Calculated properties

Formula; Space group; Theory; d(log moment)/d(log volume); Bulk modulus under hydrostatic loading [GPa]
Y₂Mg₆Zr; P6/mmm; r2SCAN meta-GGA; 3.16; 45.5
Cr₂TiSe₄; Cm; r2SCAN meta-GGA; 0.24; 66.9
SrCa3Rh8; R3m; r2SCAN meta-GGA; 4.12; 130
NiPd₃; I4/mmm; r2SCAN meta-GGA; 0.27; 186
Ba₃CoN₃; P6₃/m; r2SCAN meta-GGA; 0.04; 29.6
ScCo₅; F4̄3m; r2SCAN meta-GGA; 0.64; 164
MnRu₆Ga₅; Cmmm; r2SCAN meta-GGA; 1.77; 223
Th₂Mn₁₂P₇; P6̄; r2SCAN meta-GGA; 1.28; 95.1